SevenNet-l3i5 (machine-learned potential) run on N3 Sc2 Y1 in Immm, uniaxial [100] strain of +1% finished: lowest zone-center optical phonon frequency (negative if imaginary) = 177.2 1/cm
SCAN run on Hg1 Ni1 in Pm-3m finished: density of states within about 0.2 eV of the Fermi energy = 0.568 states/eV per atom, ⟨vF⟩ = 5.751 10⁵ m/s